Simulation summary

- Ga2AlLa [P-3m1]: GGA-PBEsol (remark: doubtful: the cell is unstable against strain in DFT) C11 123.0 GPa, C12 39.86 GPa, C13 52.21 GPa, C33 97.25 GPa, C44 -133.5 GPa
- Co2LaGeSi [I4mm]: AM05 mean atomic volume 16 A^3/atom
- V2MoC2 [R-3m]: TPSS density of states within about 0.2 eV of the Fermi energy 0.756 states/eV per atom
- AuLa2LiO2Te2 [P-4m2]: GGA-PBEsol ΘD (elastic) 247.7 K
- Sn3C5 [P-43m]: HSE lowest optical phonon frequency at Γ (imaginary shown as negative) 154.6 cm⁻¹
- PtVSi [Pnma]: MGGAC (remark: not the ground state) density of states within about 0.4 eV of the Fermi energy 0.530 states/eV per atom, spin polarisation of the electronic states near the Fermi level 17.51 %, maximum site-projected spin moment 1.334 Bohr magnetons
- Pb2AgLiCl6 [R3]: r²SCAN low-frequency dielectric constant 17
- Nb3SeTe8 [C2/m]: r²SCAN density of states within about 0.4 eV of the Fermi energy 0.635 states/eV per atom